Computed values

## Al4CuRu in No. 123
SevenNet-0 (machine-learned potential) results
polycrystalline shear modulus in the Voigt-Reuss-Hill approximation: 21.04 GPa
E_VRH: 59.29 GPa
elastic stiffness c11: 130.3 GPa
elastic stiffness c12: 87.70 GPa
elastic stiffness c13: 100.9 GPa
elastic stiffness c33: 150.5 GPa

## SrCa2F6 in I4/mmm
PET-MAD-S 1.6 (machine-learned potential) results
polycrystalline shear modulus in the Voigt-Reuss-Hill approximation: 40.58 GPa
E_VRH: 104.4 GPa
elastic stiffness c11: 131.1 GPa
elastic stiffness c12: 62.61 GPa
elastic stiffness c13: 47.37 GPa
elastic stiffness c33: 155.3 GPa

## SnGeSi8C10 in Pm
PET-MAD-S 1.6+D3(BJ) (machine-learned potential) results
polycrystalline shear modulus in the Voigt-Reuss-Hill approximation: 161.3 GPa
E_VRH: 382.1 GPa
maximum zone-centre vibrational frequency of the computational cell: 926.8 cm⁻¹
energy relative to the composition-weighted average of SnSi4C5 and GeSi4C5 in their R3m forms: 1.846 meV atom⁻¹

## Fe6LiSiGe3 in No. 160
PET-OMat-S (machine-learned potential) results
polycrystalline shear modulus in the Voigt-Reuss-Hill approximation: 62.19 GPa
E_VRH: 161.0 GPa
maximum zone-centre vibrational frequency of the computational cell: 452.9 cm⁻¹
energy relative to the composition-weighted average of LiFe6Ge4 and LiFe6Si4 in their R-3m forms: 1.773 meV atom⁻¹